Computed values

1. alpha-quartz GeO₂, Arᵢ: DD-RSH-CAM (remark: the guest may have taken a host atom's site) minimum Ar–Ge interatomic distance in charge state +2 2.95 Å